{"compound": "amorphous SiO2 with 1.4 free OH per nm²", "system": "reaction Si(OiPr)3* + iPrOH(g) → Si(OiPr)4* + H* (on O) at a top Si atom (originally bonded to 4 O), 1.45 nm² cell", "method": "HSE06-D3(BJ)//r²SCAN+rVV10", "remark": "not checked against measurements; a state may be metastable; another Si also takes a fifth neighbour, which the equation doesn't show; one patch of a glass that a learned potential made; the site is in a strained three-membered ring; the surface is metastable, as it has a lower form", "reaction energy of ligand uptake [eV]": -0.37}
{"compound": "In-Ga-Zn oxide (amorphous, 5:1:3 metal atomic ratio)", "system": "O atom (bonded to 3 In and 1 Zn at 1.90 to 2.36 Å), pristine structure from quench run 6", "method": "r²SCAN", "remark": "such values missed their lab check; a learned potential made the glass", "electric quadrupole coupling constant C_Q of the O-17 nucleus [MHz]": -2.40, "electric field gradient asymmetry parameter": 0.70}
{"compound": "hexagonal BN", "system": "Si on the B site next to Al on the B site, q=0, S=1/2, approx. C1, expt. lattice", "method": "HSE06", "total net spin on aluminum atoms [electrons]": 0.00, "total net spin on boron atoms [electrons]": 0.10, "total net spin on nitrogen atoms [electrons]": 0.31, "total net spin on silicon atoms [electrons]": 0.58}
{"compound": "reaction 1/4 ZrSi2(s) + SiH3Cl(g) → 3/2 Si(s) + 1/4 ZrCl4(g) + 3/2 H2(g)", "method": "optB88-vdW//rev-vdW-DF2", "remark": "this method missed its lab check, putting depositions too far uphill", "ΔE_elec of reaction [eV]": -0.42, "free energy of reaction, ΔG_r, at 200 °C and a partial pressure of 1 bar for each gas [eV]": -0.78, "free energy of reaction, ΔG_r, at 300 °C and a partial pressure of 1 bar for each gas [eV]": -0.84, "free energy of reaction, ΔG_r, at 400 °C and a partial pressure of 1 bar for each gas [eV]": -0.91}
{"compound": "metal-insulator-metal stack of monoclinic (010) HfO₂ with (001) TiN electrodes and an additional oxygen dose of 7.5 × 10¹⁴ atoms/cm²", "system": "Ti atom (bonded to 4 N at 1.93 to 2.19 Å and 1 C at 2.08 Å; bonded to the added C; 0.3 Å into the electrode from the electrode's outer plane) at C on O's site (1.0 Å outside the electrode's outer plane) in a stack", "method": "PBEsol ΔSCF on r²SCAN geometries", "remark": "atoms' shifts narrowly missed their lab check; one small model of the interface; includes a wider rearrangement of the stack; atoms move off their sites", "Ti 2p core-level shift (CLS) referenced to the same atom in the defect-free cell [eV]": -0.41, "Ti 2p binding-energy shift excluding final-state screening, vs. the same atom with no defect [eV]": -0.17, "Ti 2p chemical shift due to final-state effects, relative to the same atom in the defect-free system [eV]": -0.24}
{"compound": "clean InP(001) (2×4) surface reconstructed with mixed dimers", "system": "reaction SbH3(g) → SbH2* + H* (dissociative adsorption; SbH2 goes to the In atom and H to the P atom) at the two atoms of one dimer (bare In and bare P), lateral cell size 2.77 nm²", "method": "HSE06-D3(BJ)//r²SCAN+rVV10", "remark": "its k-points omit Γ, so the gap may be too wide", "calculated pre-reaction bandgap of the thin slab with surface states included [eV]": 1.69, "vacuum-aligned highest occupied eigenvalue of the initial slab [eV]": -4.76, "position of the initial slab's lowest empty electronic state relative to E_vac [eV]": -3.08, "calculated band gap of the thin slab at the transition state (surface states included) [eV]": 1.36, "calculated band gap E_g of the thin slab with its surface states in the product-adsorbed configuration [eV]": 1.67}
{"compound": "Ge-I", "system": "substitutional Mo impurity, at the measured lattice, charge 0, spin 1, about Td symmetry, nucleus: Mo with 4 Ge at 2.48 to 2.49 Å, part of the defect and with the most spin", "method": "PBEsol on HSE06 geometries", "remark": "transition-metal guests' couplings missed their lab check; the orbital term is left out, and may be large", "A_iso(⁹⁵Mo) [MHz]": 18.2, "molybdenum-95 axial hyperfine coupling b (A∥ = a + 2b) [MHz]": 0.00}
{"compound": "Al(CH₃)₂Cl adsorbed on a RuAl(100) slab, Al-terminated and precovered with 3.1 Cp per nm²", "system": "lateral cell area: 1.61 nm²", "method": "rev-vdW-DF2", "remark": "this method missed its lab check on clean surfaces; the clean surface's cell may differ in width; it binds differently on the clean surface", "ΔE_ads relative to the clean surface (positive = weaker adsorption) [eV]": 0.91}
{"compound": "Ca and Zr co-doped wurtzite AlN (16.7% and 16.7% of cation sites, respectively)", "system": "(0001)-oriented film at -3% biaxial strain, single Al₃₂Ca₈Zr₈N₄₈ special quasirandom structure, lowest unconstrained polarization-switching path found for 48 formula units", "method": "r²SCAN", "remark": "not checked against measurements", "polarization reversal barrier [meV per formula unit]": 33.8}
{"compound": "amorphous Ga-Zn oxide (Ga:Zn = 2:1)", "system": "Ga atom (bonded to 4 O; to 5 O without the defect; 2.49 Å from the defect) at an O vacancy holding one H (charge +1; as H on metal; the missing O was bonded to 2 Ga and 1 Zn; nearest metals Ga at 1.9 Å, Zn at 2.0 Å, Ga at 2.5 Å, Ga at 2.5 Å and Zn at 3.5 Å)", "method": "r²SCAN", "remark": "not checked against measurements; a learned potential made the glass; includes a lasting rearrangement of the glass; without the cell's charged background, about 0.2 eV higher per unit of positive charge; with the core hole its sign may differ", "initial-state contribution to the Ga 1s binding energy shift from the average over Ga atoms in the defect-free film [eV]": 0.34, "initial-state Ga 1s core-level binding energy shift relative to the same atom in the defect-free structure [eV]": 0.44}
{"compound": "cubic TaC", "space_group": "Fm3̄m, #225", "system": "cleavage on the (111) plane, split across an interplanar gap of 1.29 Å, exposing carbon on one face and tantalum on the opposite face", "method": "PBEsol on rescaled r²SCAN geometries", "remark": "not checked against measurements; may be of another magnetic state", "unrelaxed cleavage energy (total for both faces) [J/m2]": 10.37, "ideal cleavage strength (rigid separation, estimated at the opening where the r2SCAN stress peaks) [GPa]": 71.4}
{"compound": "monoclinic HfO₂", "system": "W on the Hf site next to Sc on the Hf site, charge -1, spin 1, about C1 symmetry, nucleus: Hf with 7 O at 2.04 to 2.25 Å, 3.42 Å from the atom with the most spin", "method": "PBEsol on HSE06 geometries", "remark": "hardly checked against measurements for such a metal; the isotropic part lacks core polarization", "isotropic component of the ¹⁷⁷Hf hyperfine tensor [MHz]": 9.60, "¹⁷⁷Hf anisotropic hyperfine parameter b (A∥ = a + 2b) [MHz]": 0.29}
{"compound": "ZB GaAs", "system": "vacant As site next to Si on the Ga site, charge 0, Cs symmetry, local vibrational mode: the 2nd highest of 3", "method": "HSE06 at r²SCAN's lattice", "harmonic wavenumber for a supercell of 64 lattice sites with single-k-point sampling [1/cm]": 332}
{"compound": "enol of pentane-2,4-dione adsorbed on the clean (110) face of InAs", "system": "associative (non-dissociative) adsorption at 0.64 nm⁻²", "method": "r²SCAN+rVV10", "net atoms-in-molecules (Bader) charge on the adsorbate [e]": -0.03, "vacuum level shift ΔE_vac due to adsorption [eV]": -0.87}
{"compound": "MgO(100) (bare)", "system": "band of the rock of CH3 bonded to Si (mixed with the antisymmetric Si-C stretch of CH3 bonded to Si; the 3rd highest in wavenumber of 3 such; one mode per cell) at the reacting site after the step SiMe3(NMe2) → SiMe3* + NMe2*, A_cell = 1.4 nm²", "method": "rev-vdW-DF2", "remark": "such values missed their lab check in r2SCAN+rVV10; the product may have lower forms", "harmonic frequency [1/cm]": 677}
{"compound": "In-Ga-Zn oxide (amorphous, 1:4:1 metal atomic ratio)", "system": "O atom (bonded to 1 In and 2 Ga; 2.95 Å from the defect) at an O vacancy with one H 2.0 Å away (charge -1; as H on metal; the missing O was bonded to 1 In and 2 Ga; the metals nearest to the vacant site are Ga at 1.5 Å, In at 1.6 Å, Ga at 2.3 Å, Ga at 3.3 Å and Zn at 3.6 Å)", "method": "HSE06 on r²SCAN geometries", "remark": "such values missed their lab check; a learned potential made the glass; metals trap two of the electrons, and in HSE06 such forms are almost never as stable as charge +1", "electric quadrupole coupling constant C_Q of the O-17 nucleus [MHz]": 6.34}